Calculated properties

compound, case, theory, remark, net growth per cycle (GPC) of Co at 100 °C [atoms/nm²], net growth per cycle (GPC) of Si at 100 °C [atoms/nm²]
"CoSi growth by thermal ALD from cobalt acetylacetonate, Co(acac)2, followed by SiCl4 and finally H2 on a CoSi(100) surface terminated by both Co and Si", "doses: 10 Pa for 2 s then 100 Pa for 10 s then 100 Pa for 10 s, with 5 s purges, acac: acetylacetonate", a mean-field microkinetic model on optB88-vdW//rev-vdW-DF2 (worse than guessing on published processes), "this model missed its lab check; growth from the precursor alone may be false; the model has no sink for the precursor's carbon, so any that stays limits growth; some by-products' volatility is assumed; no growth of CoSi, with solid SiO2 favoured; that may be false, as this functional puts deposition too far uphill; not yet steady", 0.021, 0.00
"thermal AB-cycle ALD of CoSi2 (A = CoCl2, B = Si3H8) on Si-terminated CoSi2(111)", "doses: 10 Pa for 2 s then 100 Pa for 10 s, with 5 s purges", a mean-field microkinetic model on rev-vdW-DF2 (worse than guessing on published processes), "this model missed its lab check; growth from the precursor alone may be false; some by-products' volatility is assumed; saturation is unsure, as dense layers rebuild the surface; no growth of CoSi2; that may be false, as this functional puts deposition too far uphill; not yet steady; growth may be false, as a reactant would probably just condense", 0.0052, 0.00